First-principles data

MgZn$_{3}$S$_{4}$ (space group P$\bar{4}$3m, no. 215) by MACE-MPA-0+D3(BJ) (machine-learned potential) -> E$_{f}$ -1.0 eV/atom